DFT results

Q: What does rev-vdW-DF2 give for MoSeI (#216)?
A: The net spin moment is 0.00 μ_B/atom.

Task: estimate the DFT (PBE) result for BeH5B (#9).
Answer: net spin moment 0.00 μ_B/atom

Task: estimate the r2SCAN meta-GGA result for Er2K3Sb3 (#63).
Answer: E_f -0.84 eV per atom

Task: estimate the r2SCAN meta-GGA result for RhPtO4 (#109).
Answer: mean atomic volume 10.6 Å^3/atom

Q: What does r2SCAN meta-GGA give for Fe2BeSi (P4/nmm)?
A: The crystal density is 6.20 g/cm3, the energy relative to the most stable decomposition products is 60 meV/atom, the energy of cohesion is 4.63 eV per atom and the Fermi-level density of states is 0.43 per eV per atom.

Q: What does r2SCAN+rVV10 give for VTlK2O4 (#121)?
A: The mean atomic volume is 19.9 Å^3/atom.

Q: What does HSEsol give for Rb2AgAuCl6 (I4/mmm)?
A: The calculated min. direct gap is 1.43 eV, the crystal density is 4.09 g/cm3 and the energy relative to the most stable decomposition products is 8 meV/atom.

Q: What does r2SCAN+rVV10 give for Cd(OH)2·3H2O (#5)?
A: The net spin moment is 0.00 μ_B/atom.

Task: estimate the r2SCAN meta-GGA result for TiBaOF4 (#57).
Answer: crystal density 4.70 g/cm3, energy relative to the most stable decomposition products -25 meV/atom and energy of cohesion 5.78 eV per atom

Q: What does r2SCAN+rVV10 give for α-Li3BO3?
A: The net spin moment is 0.00 μ_B/atom.

Q: What does r2SCAN with spin-orbit coupling give for AuAgK2I6 (#12)?
A: The r²SCAN spin-splitting energy ΔE at the VBM is 0.000 meV, the αR (VBM, r2SCAN) is 0.00 eV Å, the CBM spin splitting (r2SCAN) is 0.000 meV, the CBM Rashba splitting parameter calculated with r²SCAN is 0.00 eV Å and the valley splitting Δv of the valence band edge at the r²SCAN level is 0.000 meV.

Q: What does r2SCAN meta-GGA give for CrReRuP (I-4)?
A: The elastic shear modulus is 97.8 GPa and the Young's modulus E is 257 GPa.

Q: What does r2SCAN+rVV10 give for SnPb2C12ClF5 (#1) (no spin)?
A: The crystal density is 4.78 g/cm3 and the energy of cohesion is 6.12 eV per atom.

Task: estimate the r2SCAN+rVV10 result for Hg3Rb2Te4 (#132).
Answer: B0 20 GPa

Q: What does r2SCANh give for Y3CuGeS7 (P63)?
A: The calculated min. direct gap is 2.81 eV, the crystal density is 4.25 g/cm3 and the energy relative to the most stable decomposition products is -19 meV/atom.
As measured, it has a band gap of 2.12 eV (hexagonal, approximate) and a density of 4.314 g/cm³ (hexagonal, calculated from X-ray cell).

Task: estimate the r2SCAN meta-GGA result for TaZnO3F (#38).
Answer: E_f -2.72 eV per atom